First-principles data

CdZnSn2Sb4 (space group I-4) (at 600 K) was studied in r2SCAN+rVV10, where its single-grain lattice thermal conductivity κl (a axis, 100 nm grain) equals 1.8 W/m-K, its κL along b in a single 100 nm grain equals 1.8 W/m-K and its c-axis lattice thermal conductivity of a single 100 nm grain equals 1.6 W/m-K.
Mg2GaO2(BO3) (space group Pbam) (at 600 K) was studied in r2SCAN meta-GGA, where its single-grain lattice thermal conductivity κl (a axis, 100 nm grain) equals 3.5 W/m-K, its κL along b in a single 100 nm grain equals 3.4 W/m-K and its c-axis lattice thermal conductivity of a single 100 nm grain equals 7.9 W/m-K.
Within r2SCAN meta-GGA, monoclinic dysprosia (calculated at 300 K) is found to have a single-grain lattice thermal conductivity κl (a axis, 100 nm grain) of 2.5 W/m-K, a κL along b in a single 100 nm grain of 3.4 W/m-K and a c-axis lattice thermal conductivity of a single 100 nm grain of 2.4 W/m-K.
Within r2SCAN meta-GGA, Ba1 N7 Si4 Yb1 (space group P6_3mc) (calculated at 600 K) is found to have a single-grain lattice thermal conductivity κl (a axis, 100 nm grain) of 3.6 W/m-K, a κL along b in a single 100 nm grain of 3.6 W/m-K and a c-axis lattice thermal conductivity of a single 100 nm grain of 3.8 W/m-K.
Within r2SCAN+U, Sr2CrOsO6 (space group R-3) (at 600 K) is found to have a single-grain lattice thermal conductivity κl (a axis, 100 nm grain) of 1.9 W/m-K, a κL along b in a single 100 nm grain of 1.9 W/m-K and a c-axis lattice thermal conductivity of a single 100 nm grain of 2.0 W/m-K.
Within r2SCAN meta-GGA, calcium gallium ruthenium oxide (Ca2GaRuO6) (space group P2_1/c) (calculated at 600 K) is found to have a single-grain lattice thermal conductivity κl (a axis, 100 nm grain) of 3.1 W/m-K, a κL along b in a single 100 nm grain of 3.1 W/m-K and a c-axis lattice thermal conductivity of a single 100 nm grain of 3.3 W/m-K.
barium aluminosilicate (BaAl2Si2O8) (space group P2_1/c) (calculated at 300 K) was studied in r2SCAN meta-GGA, where its single-grain lattice thermal conductivity κl (a axis, 100 nm grain) equals 2.7 W/m-K, its κL along b in a single 100 nm grain equals 2.4 W/m-K and its c-axis lattice thermal conductivity of a single 100 nm grain equals 2.3 W/m-K.
LBO (LiB3O5) (space group Pna21) (at 600 K) was studied in r2SCAN meta-GGA, where its single-grain lattice thermal conductivity κl (a axis, 100 nm grain) equals 2.5 W/m-K, its κL along b in a single 100 nm grain equals 2.6 W/m-K and its c-axis lattice thermal conductivity of a single 100 nm grain equals 3.7 W/m-K.